DFT results

When the (010) facet of In₂GaP₂Sb (No. 8) (8.4 Å slab) is calculated with r2SCAN+SOC (remark: doubtful: it includes the strain energy of another functional's geometry), the surface energy is 0.55 J/m².